First-principles data

| Formula | Space group | System | Method | Remark | Result |
|---|---|---|---|---|---|
| cubic Sc2O3 | Ia-3 | Mo on Sc's site, on the 8a site with 6 O neighbours at a mean 2.12 Å, in the growth that favours it most, with chemical potentials relative to the elements of 0 eV for Mo and -4.9 eV for Sc | r2SCAN with HSE06 band edges | not checked against measurements | formation energy with Fermi level at valence band top (charge +3) -7.34 eV; formation energy with Fermi level at valence band top (charge +2) -5.37 eV; formation energy with Fermi level at valence band top (charge +1) -2.69 eV; formation energy with Fermi level at valence band top (charge 0) 0.54 eV; formation energy with Fermi level at valence band top (charge -1) 5.80 eV; formation energy with Fermi level in mid gap 0.16 eV |
| dissociation of SiHOCH(CH2N(CH3)2)(CH3)* into SiOCH(CH2N(CH3)2)(CH3)* and H* on Ni/Si-terminated NiSi(111) | - | - | harmonic transition-state theory on RPBE//rev-vdW-DF2 | the saddle has no imaginary mode on a rigid slab | log10 of the backward rate constant in s⁻¹ (300 °C, per site at unit coverages) 1.6 |
| NH3 on fluorinated anatase TiO2(101) (5.2 terminal and 5.2 bridging F per nm²) | - | coverage 0.86 per nm², intact | r2SCAN+rVV10 | not checked against measurements | adsorption energy (negative if bound) -0.77 eV |
| gas-phase reaction In(OMe)3 + NH3 → In(NH2)(OMe)2 + MeOH | - | - | ωB97M-V//PBE0-D3(BJ) in PySCF | not checked against measurements; the saddle lies below the separated products; the reactants first form a complex; the barrier from the reactants' complex may be much higher | activation enthalpy at 298 K (one step, from separated reactants) -43.8 kJ/mol |
| rutile cell of 8 TiO2 formula units in which 1 Al and 1 Ta occupy Ti sites | - | lowest arrangement found, (110) film clamped to the lattice of SnO2, space group Cm, the ideal rutile cell's axes a ≤ b | DFT-LDA | not checked against measurements; functionals give different space groups; for one orientation of the dopants; undoped rutile TiO2 comes out much too soft; includes local shifts around the defects | mean polar displacement of Ti along a 0.067 Å; mean polar displacement of Ti along b 0.067 Å; mean polar displacement of Ti along c 0.259 Å |
| O vacancy near the interface of monoclinic-phase HfO2(001) on an amorphous SiO2 layer | - | 4.6 Å into the amorphous SiO2 from interface 2, at a site bonded to 2 Si | r²SCAN | one site in one model; not converged with the cell's size; the same calculation in HSE06 missed its lab check | transition level above valence band of monoclinic HfO2 (+2/0) 0.89 eV |
| gas-phase reaction SiCl3(CH2CH2CH3) + SiH3OH → SiCl2(OSiH3)(CH2CH2CH3) + HCl | - | second reactant: a molecular model of a lone silanol, in its smallest model; surface modeled: silica | PW6B95-D3(BJ)//ωB97X-D3(BJ) | not checked against measurements | reaction enthalpy at 298 K -33.9 kJ/mol |
| amorphous In-Ga-Zn-O (In:Ga:Zn = 1:3:2) | - | O atom (neighbours Ga at 1.88 Å (which has 4 O), Ga at 1.91 Å (4 O), Ga at 2.10 Å (5 O), Zn at 2.13 Å (5 O)), defect-free, quenched sample 4, 1 eV broadening, energy scale calibrated to ZnO's measured peak | LAK with a full core hole on r2SCAN geometries | not checked against measurements; a learned potential made the glass | peak cross-section of the O K-edge absorption (1st of 2 peaks) 1.15 Mb; peak cross-section of the O K-edge absorption (2nd of 2 peaks) 1.08 Mb |
| TiBr4 adsorbed on Ru(0001)-(2×2)-O with 0.25 ML O in hcp hollows | - | coverage 0.99 per nm², intact | r2SCAN+rVV10 | not checked against measurements; partly dissociated, with a bond stretched by over 18%; at best metastable, as a reacted form is lower in r2SCAN+rVV10; a bond of the surface opens | adsorption energy (negative if bound) -3.43 eV |
| hexagonal In9 K1 Ni2 | P6/mmm | r2SCAN structure | r2SCAN + spin-orbit coupling + Boltzmann transport with a constant mean free path | the same calculation in r2SCAN missed its lab check | apparent carrier density from the size of the mean Hall coefficient at 295 K 10.8 ×10²² cm⁻³; Hall mobility at 295 K per nm of mean free path 0.249 cm²/(V s) |
| (101) face of α-cristobalite (SiO2) bearing 4.9 single silanols (≡Si–OH) per square nanometre | - | reaction O-SiH3* + NH2 → O-SiH2* + NH3 (hydrogen abstraction by a radical; following O-H* + SiH3(NiPr2) → O-SiH3* + HNiPr2; the grafted Si is bonded to one O of the surface), 1.63 nm² cell | HSE06-D3(BJ)//r2SCAN+rVV10 | not checked against measurements; no other adsorption site was searched | adsorption energy before reaction (negative if bound) -0.47 eV |
| NiSi2 | - | B step (close-packed, with a triangular microfacet) on the (111) surface, fluorite structure, unreconstructed, terrace ending in a whole Si-Ni-Si layer, one layer high, from the vicinal (110) surface with terraces 4.4 Å wide, lowest-energy edge termination in PBEsol at midway chemical potentials, whose least coordinated atom is Ni with 6 neighbours, stoichiometric, for the Ni atom with 6 neighbours within 2.80 Å | GGA-PBEsol | - | outward displacement from the bulk site (normal to the vicinal surface) -0.04 Å; mean change in its bond lengths from the bulk 0.1 %; centre of its occupied d states (relative to the Fermi level) -2.75 eV |
| monoclinic Al3 N4 Y1 | Cm | As_Al, an ordered alloy, on the 2a site with 4 N neighbours at a mean 1.96 Å | r²SCAN | - | unpaired electrons (charge +2) 0.0; unpaired electrons (charge 0) 0.0; unpaired electrons (charge -2) 0.0; unpaired electrons (charge -3) 1; local moment on the As atom (charge -3, in its PAW sphere) 0.27 μB |
| bare TiN(100) surface | - | reaction [C3H7O]* + Ru(EtCp)2 → EtCp* + [C3H7O]Ru(EtCp) (Ru(EtCp)2 = bis(ethylcyclopentadienyl)ruthenium) at a full inhibitor layer of isopropanol (bound by iPrOH → C3H7O* + ½ H2; 5.0 per nm²), less one molecule per cell,, 1.78 nm² cell, gas at 10 Pa | transition-state theory on r2SCAN+rVV10 | not checked against measurements; from a constrained structure, not a true saddle; the final products' energy is unknown; with estimated vibrations | log10 of the net rate per site in s⁻¹, ignoring competing reactions (150 °C) -59.8; log10 of the net rate per site in s⁻¹, ignoring competing reactions (250 °C) -48.6; log10 of the net rate per site in s⁻¹, ignoring competing reactions (350 °C) -40.9 |
| single Co atom on freestanding 1T-TiS2 monolayer with two S vacancies at nearest sites on opposite faces | - | - | r2SCAN+rVV10 | this method missed its lab check; includes a lasting relaxation of the sheet; the empty opening is metastable | binding energy (at its deepest site, against the free atom, positive if bound) 4.30 eV; energy relative to the free atom (at the transition state for passing through) -2.96 eV; energy relative to bulk Co (at its deepest site) 0.60 eV; energy relative to bulk Co (at the transition state for passing through) 1.93 eV; energy relative to an adatom on the pristine sheet (at its deepest site) -0.08 eV; energy relative to an adatom on the pristine sheet (at the transition state for passing through) 1.26 eV |
| bare molybdenum(110) versus amorphous SiO2, OH coverage 4.1 nm⁻² | - | initial uptake of bis(tert-butylimido)bis(dimethylamido)molybdenum after the inhibitor 3-hexyne (100 Pa; a full layer wherever it stays), precursor at 10 Pa | transition-state theory on optB88-vdW//r2SCAN+rVV10 (no better than guessing on published processes) | r2SCAN+rVV10 missed its lab check on sticking probabilities; first steps on ideal surfaces, not a film's selectivity; one patch of a glass that a learned potential made; the slab has a lower form; this approach missed its lab check on selectivity; uptake on Mo(110) is rough; uptake on SiO2 may be too high | log10 of the uptake rate on Mo(110) over that on SiO2 (150 °C) -44.8; log10 of the uptake rate on Mo(110) over that on SiO2 (250 °C) -38.4; log10 of the uptake rate on Mo(110) over that on SiO2 (350 °C) -34.0 |
| isolated neutral C–Si atom pair | - | lowest electronic state found, head-on collision, by centre-of-mass energy | scalar-relativistic Hartree-Fock | not checked against measurements | distance of closest approach (at 1 eV) 1.358 Å; distance of closest approach (at 3 eV) 1.296 Å; distance of closest approach (at 10 eV) 1.156 Å; distance of closest approach (at 30 eV) 0.950 Å; distance of closest approach (at 100 eV) 0.674 Å; distance of closest approach (at 300 eV) 0.4664 Å |
| process e⁻ + WCl5(OH) → WCl5⁻ + OH (DEA, gas phase) | - | - | B2GP-PLYP-D3(BJ)//ωB97X-D3(BJ) | not checked against measurements | thermochemical threshold energy at 0 K -0.25 eV |
| AlF3 (bulk) | R-3c | etch reaction AlF3(s) + 2 CH3CN(g) → AlF3(CH3CN)2(g) | RPBE//r2SCAN+rVV10 | only r2SCAN+rVV10 has a lab check's verdict | overall reaction energy per atom removed 0.49 eV |
| cubic Al1 Rh1 | Pm-3m | substitutional Si on the Al sublattice at an anti-phase boundary on (110), with a shift of 1/2[1-11], after sliding sideways from the ideal structure | r²SCAN | not checked against measurements | segregation energy (on the site nearest the fault plane, negative if bound) -0.703 eV |
| amorphous In-Ga oxide (In:Ga = 1:1) | - | O atom (bonded to 1 In and 2 Ga; 3.74 Å from the defect) at interstitial H (charge -1; as H on metal; nearest metals Ga at 1.6 Å, In at 1.8 Å, Ga at 3.3 Å, In at 3.3 Å and In at 3.5 Å) | HSE06 on r2SCAN geometries | such values missed their lab check; a learned potential made the glass; usually not the lowest form at this charge; includes a lasting rearrangement of the glass | quadrupole coupling C_Q of ¹⁷O 5.91 MHz |
| isolated neutral Ru–Pd atom pair | - | lowest electronic state found, relative to the separate atoms | scalar-relativistic ωB97M-V | not checked against measurements | interaction energy (0.35 Å apart) 8102.8 eV; interaction energy (0.4 Å apart) 5554.7 eV; interaction energy (0.45 Å apart) 3946.7 eV; interaction energy (0.5 Å apart) 2903.2 eV; interaction energy (0.6 Å apart) 1657.6 eV; interaction energy (0.7 Å apart) 963.6 eV |
| the aqueous equilibrium [Bi(H2O)8]³⁺ + C3H3N2⁻ ⇌ [Bi(C3H4N2)(OH)(H2O)4]²⁺ + 3 H2O | - | ligand, in any protonation state: pyrazole | ωB97M-V/SMD//B3LYP-D4 with 12 explicit outer waters plus a DLPNO-CCSD(T) correction found without them | the same calculation in ωB97M-V/SMD missed its lab check; the method's mean absolute error on like measurements is 2.3 log units | log10 of the binding constant at 25 °C 15.8 |
| a-Si3N4 with 4.3 NH2/nm² and 4.3 NH/nm² | - | Br atom (in Br3Hf; bonded to Hf) of reacted HfBr4 (split into Br3Hf (on N) and Br (on Si)), coverage 0.86 per nm² | HSE06 ΔSCF on r2SCAN+rVV10 geometries | not checked against measurements; one small patch, and a learned potential made the glass; the surface is metastable, as it has a lower form; other products may be lower | core-level Br 3d5/2 binding-energy shift (relative to Br bonded to Hf in gaseous HfBr4) -3.56 eV |